Q: What does r2SCAN+D3(BJ) give for TaPtS₃Se [Pm]?
A: The density of states N(E) averaged over approximately EF ± 0.4 eV is 0.372 states/eV per atom and the max. Γ phonon freq. (computed cell) is 406.9 1/cm.

Task: estimate the TASK result for Al₅P₄As [I4̄m2].
Answer: reciprocal of the direction-averaged inverse hole effective mass 0.382 mₑ

Task: estimate the HSE06 hybrid DFT result for A15 Ta₃Ge [Pm3̄n].
Answer: mean atomic volume 17 A^3/atom

Q: What does PET-OMAD-S (machine-learned potential) give for K₄Na₃LiS₂Se₂ [Fmm2]?
A: The shear sound speed (polycrystalline) is 2.340 km s⁻¹ and the elastic Debye temperature θD is 261.8 K.

Task: estimate the HSE06 hybrid DFT result for SrCa₂Ga₄ [Immm].
Answer: bulk modulus B 40 GPa

Task: estimate the r2SCAN meta-GGA result for Ta₃Mo₃Pt₂ [R32].
Answer: density of states N(E) averaged over approximately EF ± 0.4 eV 0.940 states/eV per atom, isotropic shear modulus μ (Hill approximation) 109.0 GPa, E_Hill 286.8 GPa, max. Γ phonon freq. (computed cell) 263.3 1/cm, VRH Poisson's ratio 0.315 and polycrystalline longitudinal elastic wave velocity vl 5.107 km s⁻¹

Q: What does HSE06+D3(BJ) give for tellurium disulfide [C2] (+1.2% (100) biaxial strain)?
A: The calculated energy gap is 1.9 eV.

Q: What does HSE06 hybrid DFT give for K2Rb2SSe [P4mm]?
A: The absorption edge at α = 10 μm⁻¹ is 3.878 eV, the optical reflectance for 589 nm light is 10.03 %, the n at 589 nm is 1.927, the extinction coefficient at 589 nm is 0.000, the n at 193 nm is 1.584 and the extinction coefficient at 193 nm is 1.008.